r2SCAN+U predicts that FeMn7O10Cl3 (Fm-3m) has a nearest-neighbour bond length d(Mn–O) of 1.86 Å, a nearest-neighbour bond length d(Fe–O) of 2.03 Å and a nearest-neighbour bond length d(Mn–Cl) of 2.58 Å. r2SCAN+rVV10 gives C34H24F6MnN4O8 (P-1) a nearest-neighbour bond length d(Mn–O) of 2.11 Å. r2SCAN gives LaRh2IrGa4 (R-3m) an imaginary dielectric function ε2 (interband only) at 0.5 eV of 25, an imaginary dielectric function ε2 (interband only) at 0.75 eV of 23, an imaginary dielectric function ε2 (interband only) at 1 eV of 35, an imaginary dielectric function ε2 (interband only) at 1.25 eV of 24, an imaginary dielectric function ε2 (interband only) at 1.5 eV of 18 and an imaginary dielectric function ε2 (interband only) at 2 eV of 14. r2SCAN+U+rVV10 predicts that NiRb2Br5 (I4mm) has a rigidity modulus of 5.4 GPa, an E-modulus of 14.8 GPa, a Poisson's ratio of 0.35, a crystal density of 3.96 g cm⁻³, a K of 16.9 GPa and a universal anisotropy factor AU of 0.68.